Computed values

[HSE06 on r2SCAN geometries] amorphous In-Ga-Zn-O (In:Ga:Zn = 1:3:2), O atom (bonded to 1 Ga and 2 Zn; 2.71 Å from the defect) at interstitial H (charge +1; as a hydroxyl; nearest metals Zn at 2.2 Å, Zn at 2.4 Å, Ga at 2.4 Å, Zn at 2.5 Å and Zn at 2.5 Å) (remark: such values missed their lab check; a learned potential made the glass): C_Q (e²qQ/h) of ¹⁷O = 4.33 MHz
[ωB97M-V/SMD//B3LYP-D4 with 12 explicit outer waters] aqueous half-reaction [MoOCl2(OH)(H2O)2] + e⁻ ⇌ [MoCl2(OH)3(H2O)]⁻ (remark: the method's mean absolute error on like measurements is 0.19 V): standard reduction potential E° versus the standard hydrogen electrode = -0.18 V
[r2SCAN-D4//ωB97X-D3(BJ)] gaseous Ir(OH)⁻, quartet, anion of: hydroxoiridium (remark: a ground state's spin is unsure): change in electronic energy from quartet to doublet = 0.11 eV
[r2SCAN+rVV10//rev-vdW-DF2] Al–H bond cleavage in AlH(N(CH₃)₂)* to form Al(N(CH₃)₂)* and H* on W(110) (remark: this method puts whole depositions too far uphill): energy change of the surface reaction, each species adsorbed on its own = -0.24 eV
[r2SCAN+rVV10] Ir_5 cluster on monolayer WS₂, best structure from the search, no reaction with the substrate (remark: this method missed its lab check): Eb/n relative to isolated adatoms (positive = attractive) = 1.79 eV, E_(N−1) + E1 − EN (adsorbed clusters and isolated adatom) = 3.09 eV, E/atom above the bulk metal = 2.99 eV, per-atom atomization energy of the supported cluster, to free atoms and the bare surface = 4.59 eV
[ωB97M-V//ωB97X-D3(BJ)] gas-phase dissociative electron attachment e⁻ + Ge(CH2SiMe3)Cl3 → Ge(CH2SiMe3)Cl2 + Cl⁻ (remark: not checked against measurements): 0 K thermochemical threshold energy = 0.41 eV
[HSE06] m-ZrO₂ (space group P21/c) with substitutional La at 3.12% of cation sites and Cl at 1.56% of anion sites, zero pressure, one Zr₃₁LaO₆₃Cl SQS (remark: not checked against measurements): mean high-frequency relative permittivity = 4.54
[RPBE//rev-vdW-DF2] AlH(N(CH3)2) adsorbed on Al-terminated γ-TiAl(110) (remark: the same calculation in rev-vdW-DF2 missed its lab check): E_f (vs. Al(s), CH₄(g), NH₃(g), H₂(g)) = 1.32 eV
[r2SCAN] Ta₄N₃ in #139, Ru substituting for N (Ru_N), chemically ordered alloy, energetically preferred inequivalent site (remark: not checked against measurements): E_sol(Ru) vs. bulk Ru and N₂ = 7.81 eV
[HSE06] β-Si₃N₄, N vacancy (V_N), N site, CN = 3 (Si), d_avg = 1.74 Å, M = 1 μB (q = 0), 0 μB (q = -1), metastable at q = 0 (remark: such values missed their lab check): PL band width W(0 K) for electron capture by the 0 state = 0.60 eV, FWHM at 0 K of the luminescence from hole capture by a centre of charge -1 = 0.60 eV
[HSE06] alpha-quartz SiO₂, defect pair of C substituting for O and C substituting for Si (C_O–C_Si), charge +1, spin 1/2, about C1 symmetry, nucleus: O with 1 C at 1.28 Å and 1 Si at 1.71 Å, 2.41 Å from the atom with the most spin: smallest-magnitude principal value of the ¹⁷O hyperfine tensor = 1.24 MHz, ¹⁷O principal hyperfine coupling constant (middle by magnitude) = 3.00 MHz, largest-magnitude principal value of the ¹⁷O hyperfine tensor = -26.3 MHz, core spin-polarisation contribution to A_iso(¹⁷O) = 6.87 MHz
[r2SCAN+rVV10] yttrium-doped wurtzite AlN (41.7% of cation sites), zero external stress, single Al₂₈Y₂₀N₄₈ SQS cell, concerted ferroelectric switching via layered hexagonal geometry (remark: this method missed its lab check; real films switch at far lower fields): forward intrinsic coercive field (maximum-slope estimate from the switching path) = 15.7 MV/cm, ideal coercive field from the steepest point of the switching energy profile, backward = 18.9 MV/cm
[r2SCAN] a-Ga-Zn-O (cation ratio Ga:Zn = 1:5), O atom (bonded to 1 Ga and 2 Zn; 3.94 Å from the defect) at interstitial H (charge -1; as H on metal; nearest metals Ga at 1.6 Å, Zn at 2.0 Å, Zn at 2.8 Å, Zn at 2.9 Å and Zn at 3.1 Å) (remark: such values missed their lab check; a learned potential made the glass; usually not the lowest form at this charge; includes a lasting rearrangement of the glass; the sign means little, as η is near 1): C_Q (e²qQ/h) of ¹⁷O = -4.41 MHz, quadrupolar asymmetry parameter ηQ = 0.97
[r2SCAN with HSE06 band edges] monoclinic ZrO₂ in #14, Ru substituting for Zr (Ru_Zr) (remark: such peaks were too low in GaN): vertical emission energy for radiative hole capture by the -1 state = 2.16 eV
[HSE06 + Boltzmann transport with a constant relaxation time] Heusler InAg₂Li, r2SCAN-optimized geometry (remark: the same calculation in r2SCAN missed its lab check on Hall coefficients for a constant mean free path): low-field Hall coefficient R0 at T = 295 K = 0.623 ×10⁻¹⁰ m³/C
[r2SCAN-D4//ωB97X-D3(BJ)] gas-phase dissociation Co(allyl)(CO)3 → Co(allyl)(CO)2 + CO (remark: not checked against measurements): bond dissociation energy (BDE) at 0 K = 1.35 eV
[r2SCAN+rVV10 with PBEsol's Born charges and ε∞] perovskite (SrTiO₃)_4 containing 1 substitutional Hf at Ti positions, (111) film at -2% biaxial strain, space group P1, pseudocubic axes a ≤ b ≤ c, single domain at 0 K and fixed strain (remark: this method missed its lab check; for one orientation of the dopants; the cell is polar, so this may be a frozen ferroelectric's response; omits the quantum motion that keeps real SrTiO3 non-polar): isotropic average of the static dielectric tensor = 190, static out-of-plane permittivity = 256, static relative permittivity along the a axis = 263, b-axis static dielectric constant = 243, εc(0) = 65.2
[r2SCAN+rVV10] a-HfAl₂O₅, reaction Al-O + NH3 → Al-NH2 + H-O of one molecule with one Al-O bond, lowest value found among bonds of this type (remark: barely checked against measurements; a learned potential made the glass; probably about 0.2 eV too low, to judge by coupled cluster on molecules; the search is unsure in glasses with a metal; includes a lasting rearrangement of the glass): energy of the activated complex relative to the free gas and the bare glass = 0.57 eV
[RPBE//rev-vdW-DF2] reaction 69/4 Mo3Si(s) + Mo(C6H6)2(g) → 23/4 Mo5Si3(s) + 12 Mo2C(s) + 6 H2(g) (remark: this method missed its lab check, putting depositions too far uphill): ΔE_elec of reaction = -1.47 eV, ΔG at 200 °C with each gas at 1 bar = -6.05 eV, ΔG at 300 °C with each gas at 1 bar = -6.69 eV, ΔG at 400 °C with each gas at 1 bar = -7.35 eV
[PBE0-D3(BJ)] gaseous [InH2Cl]2: central-atom-to-ligand In-H distance = 1.701 Å, central-atom-to-ligand In-Cl distance = 2.558 Å, IAO partial charge of the central In atom = 0.67 e, QTAIM charge on the central In = 1.28 e, M···M distance (M = central atom) = 3.701 Å
[LDA] Hf₀.₅Zr₀.₅O₂ with the monoclinic P21/c structure and 6.25% cationic substitution by Sn, zero pressure, one Hf₁₅Zr₁₅Sn₂O₆₄ SQS (remark: not checked against measurements): pseudocubic short-axis length = 5.067 Å, intermediate pseudocubic lattice constant = 5.157 Å, longest pseudocubic lattice parameter = 5.234 Å
[ωB97M-V//ωB97X-D3(BJ)] the gas-phase dissociation NiF(dmap)⁺ → NiF + dmap⁺ (rearranged), dmap: 1-dimethylamino-2-propoxo (remark: not checked against measurements): E_diss at 0 K = 0.85 eV
[r2SCAN+rVV10] a single Os adatom on monolayer MoS2 (remark: this method missed its lab check on barriers): minimum activation energy for surface diffusion by hopping = 1.462 eV
[r2SCAN+SOC] Rh₂Ge in #62, r2SCAN-optimized geometry with lattice parameters b < a < c: average carrier speed at the Fermi level = 2.47 ×10⁵ m/s
[r2SCAN-D4//ωB97X-D3(BJ)] the gas-phase ion-pair formation e⁻ + ZnCl2(NCMe) → ZnCl(NCMe)⁺ + Cl⁻ + e⁻, NCMe: acetonitrile (remark: not checked against measurements): 0 K thermochemical threshold energy = 6.85 eV
[r2SCAN with HSE06 band edges] beta-Ga2O3 in C2/m, interstitial F, in the growth that favours it most, with chemical potentials relative to the elements of -2.69 eV for F (remark: a lower state may be missing; the guest may have taken a host atom's site; an unsure finite-size correction; not checked against measurements): ΔEf(q = +3) with the Fermi energy at the VBM = 0.11 eV
[r2SCAN+rVV10] magnesium-doped HfO₂, monoclinic P21/c polymorph, 3.12% cation-site substitution, 1.56% of O sites vacant as compensation, in-plane lattice fixed to the polar phase's (111) plane at 0% biaxial strain, most stable orientation of this phase, one Hf₃₁MgO₆₃ special quasirandom structure (remark: the monoclinic phase is strongly distorted): effective number of nearest neighbors of Mg = 5.2, average length of bonds to Mg = 2.096 Å, effective number of nearest neighbors of Hf = 6.2, average length of bonds to Hf = 2.111 Å, effective number of nearest neighbors of O = 3.2, average length of bonds to O = 2.114 Å
[transition-state theory on rev-vdW-DF2//r2SCAN+rVV10] clean (0001) surface of ruthenium, bis(ethylcyclopentadienyl)ruthenium adsorbed on a full inhibitor layer of trimethylamine (bound by NMe3 → C3H8N* + ½ H2; 3.2 per nm²), 1.57 nm² surface unit cell, gas-phase pressure of 10 Pa (remark: not checked against measurements; with estimated vibrations): log₁₀ of the equilibrium fractional surface coverage of the undissociated molecule at 250 °C, reactions excluded = -8.6
[one-shot HSE06 on r2SCAN+rVV10 orbitals and geometries] 4-cation-layer rutile (P42/mnm) TiO₂(110) slab in vacuum, 2×1 slab, coverage of 2 H₂O per 38 Å² on each face (remark: the same calculation in r2SCAN+rVV10 missed its lab check): surface energy (mean of both faces, relative to the crystal and free H2O at 0 K) = -0.2 J m-2, adsorption energy per H₂O relative to the bare film (negative if favorable) = -0.770 eV
[LAK on r2SCAN geometries] low-density non-crystalline InGaZnO₄ (mass density 5.24 g/cm³), O atom (bonded to 2 In and 2 Zn at 1.93 to 2.28 Å), pristine, quenched model 3 (remark: such values missed their lab check; a learned potential made the glass): C_Q (e²qQ/h) of ¹⁷O = -2.11 MHz
[PBEsol on HSE06 geometries] Si₃N₄/Al₀.₂₅Ga₀.₇₅N structure with polar interfaces, Al dangling bond (backed by three N) (charge +1; 1.2 Å into the Al0.25Ga0.75N from the interface at the metal face (0001) of Al0.25Ga0.75N; nearest its centre are Al at 0.0 Å, N at 1.8 Å and N at 1.8 Å) in a stack (remark: atoms' shifts narrowly missed their lab check; one small model of the interface): N 1s ΔBE due to the defect (initial state, single atom, r = 3.7 Å from the defect centre) = 0.29 eV
[transition-state theory on rev-vdW-DF2//r2SCAN+rVV10] amorphous HfO2 with 6.7 OH per nm², reaction O-H* + PH3 → O-PH2* + H2, 1.19 nm² cell, gas at 10 Pa (remark: this method missed its lab check on sticking probabilities; a lower path may exist; one patch of a glass that a learned potential made; with estimated vibrations): Arrhenius activation energy of the surface reaction starting from the adsorbed state at 250 °C = 2.30 eV, log10 k_fwd (k_fwd in s⁻¹, adsorbed reactant) at 250 °C = -10.6, log10 kr (reverse reaction, kr in s⁻¹) at 250 °C = -3.9, log10 of the reaction probability per surface collision at 250 °C = -21.9